- MgPSe3 on GaTe: HSE06 with r2SCAN's spin-orbit shift computed band gap E_g of GaTe 2.105 eV, computed band gap E_g of MgPSe3 3.039 eV
- zirconium nitride chloride/molybdenum diselenide vdW heterojunction: HSE06 with r2SCAN's spin-orbit shift computed band gap E_g of MoSe2 1.795 eV, computed band gap E_g of ZrNCl 2.881 eV
- hafnium trisulfide/MoSTe vdW heterojunction: HSE06 with r2SCAN's spin-orbit shift (remark: unreliable, as it has next to no gap) computed band gap E_g of MoSTe 1.490 eV, computed band gap E_g of HfS3 1.937 eV
- gallium selenide/MoxW1−xS2 (x = 0.25) vdW heterojunction: HSE06 with r2SCAN's spin-orbit shift computed band gap E_g of Mo0.25W0.75S2 2.048 eV, computed band gap E_g of GaSe 2.983 eV
- titanium nitride bromide/arsenene vdW heterojunction: HSE06 with r2SCAN's spin-orbit shift (remark: unreliable, as it has next to no gap) computed band gap E_g of arsenene 2.117 eV, computed band gap E_g of TiNBr 1.597 eV
- MoxW1−xTe2 (x = 0.5)/PtSSe vdW heterojunction: HSE06 with r2SCAN's spin-orbit shift computed band gap E_g of PtSSe 2.111 eV, computed band gap E_g of Mo0.5W0.5Te2 1.286 eV
- hafnium nitride iodide/tin selenide vdW heterojunction: HSE06 with r2SCAN's spin-orbit shift computed band gap E_g of SnSe 1.510 eV, computed band gap E_g of HfNI 1.367 eV
- MoSi2N4 on PtSSe: HSE06 with r2SCAN's spin-orbit shift computed band gap E_g of PtSSe 2.111 eV, computed band gap E_g of MoSi2N4 2.396 eV
- ZrS2 on SnSe: HSE06 with r2SCAN's spin-orbit shift (remark: unreliable, as it has next to no gap) computed band gap E_g of SnSe 1.510 eV, computed band gap E_g of ZrS2 1.981 eV
- PtTeSe on PdSe2: HSE06 with r2SCAN's spin-orbit shift computed band gap E_g of PdSe2 2.252 eV, computed band gap E_g of PtTeSe 1.131 eV
- ZrSeS/hafnium diselenide vdW heterojunction: HSE06 with r2SCAN's spin-orbit shift computed band gap E_g of HfSe2 1.132 eV, computed band gap E_g of ZrSeS 1.376 eV
- MoxW1−xTe2 (x = 0.5)/PtSeTe vdW heterojunction: HSE06 with r2SCAN's spin-orbit shift computed band gap E_g of PtSeTe 1.131 eV, computed band gap E_g of Mo0.5W0.5Te2 1.286 eV
- MoSi2N4/MoSTe vdW heterojunction: HSE06 with r2SCAN's spin-orbit shift computed band gap E_g of MoSTe 1.490 eV, computed band gap E_g of MoSi2N4 2.396 eV
- PtTeS/zirconium disulfide vdW heterojunction: HSE06 with r2SCAN's spin-orbit shift computed band gap E_g of ZrS2 1.981 eV, computed band gap E_g of PtTeS 1.230 eV
- HfSSe/PtTeS vdW heterojunction: HSE06 with r2SCAN's spin-orbit shift computed band gap E_g of PtTeS 1.230 eV, computed band gap E_g of HfSSe 1.411 eV
- tin monosulfide/gallium selenide vdW heterojunction: HSE06 with r2SCAN's spin-orbit shift computed band gap E_g of GaSe 2.983 eV, computed band gap E_g of SnS 2.126 eV
- PtTeSe/zirconium diselenide vdW heterojunction: HSE06 with r2SCAN's spin-orbit shift computed band gap E_g of ZrSe2 1.075 eV, computed band gap E_g of PtTeSe 1.131 eV
- tungsten disulfide/gallium selenide vdW heterojunction: HSE06 with r2SCAN's spin-orbit shift computed band gap E_g of GaSe 2.983 eV, computed band gap E_g of WS2 2.044 eV
- PtSeTe/WTeS vdW heterojunction: HSE06 with r2SCAN's spin-orbit shift computed band gap E_g of WTeS 1.649 eV, computed band gap E_g of PtSeTe 1.131 eV
- indium monoselenide/WTeSe vdW heterojunction: HSE06 with r2SCAN's spin-orbit shift computed band gap E_g of WTeSe 1.493 eV, computed band gap E_g of InSe 2.388 eV
- molybdenum diselenide/MoxW1−xTe2 (x = 0.75) vdW heterojunction: HSE06 with r2SCAN's spin-orbit shift computed band gap E_g of Mo0.75W0.25Te2 1.328 eV, computed band gap E_g of MoSe2 1.795 eV
- GaTe on HfS3: HSE06 with r2SCAN's spin-orbit shift computed band gap E_g of HfS3 1.937 eV, computed band gap E_g of GaTe 2.105 eV
- palladium disulfide/tungsten diselenide vdW heterojunction: HSE06 with r2SCAN's spin-orbit shift computed band gap E_g of WSe2 1.720 eV, computed band gap E_g of PdS2 2.214 eV
- tin diselenide/MoSeTe vdW heterojunction: HSE06 with r2SCAN's spin-orbit shift (remark: unreliable, as it has next to no gap) computed band gap E_g of MoSeTe 1.592 eV, computed band gap E_g of SnSe2 1.452 eV
- WSi2N4/tin selenide vdW heterojunction: HSE06 with r2SCAN's spin-orbit shift computed band gap E_g of SnSe 1.510 eV, computed band gap E_g of WSi2N4 2.730 eV
- MoSi2N4/bismuth triiodide vdW heterojunction: HSE06 with r2SCAN's spin-orbit shift computed band gap E_g of BiI3 2.164 eV, computed band gap E_g of MoSi2N4 2.396 eV
- MoxW1−xS2 (x = 0.25)/hafnium diselenide vdW heterojunction: HSE06 with r2SCAN's spin-orbit shift computed band gap E_g of HfSe2 1.132 eV, computed band gap E_g of Mo0.25W0.75S2 2.048 eV
- MoSe2 on ZrS2: HSE06 with r2SCAN's spin-orbit shift computed band gap E_g of ZrS2 1.981 eV, computed band gap E_g of MoSe2 1.795 eV
- MoSeS on SnSe2: HSE06 with r2SCAN's spin-orbit shift computed band gap E_g of SnSe2 1.452 eV, computed band gap E_g of MoSeS 1.938 eV
- MoxW1−xS2 (x = 0.25)/SiH vdW heterojunction: HSE06 with r2SCAN's spin-orbit shift computed band gap E_g of SiH 2.907 eV, computed band gap E_g of Mo0.25W0.75S2 2.048 eV
- WSeTe on PtTeSe: HSE06 with r2SCAN's spin-orbit shift (remark: unreliable, as it has next to no gap) computed band gap E_g of PtTeSe 1.131 eV, computed band gap E_g of WSeTe 1.493 eV
- Sb2Te2Se/bismuth triiodide vdW heterojunction: HSE06 with r2SCAN's spin-orbit shift computed band gap E_g of BiI3 2.164 eV, computed band gap E_g of Sb2Te2Se 0.762 eV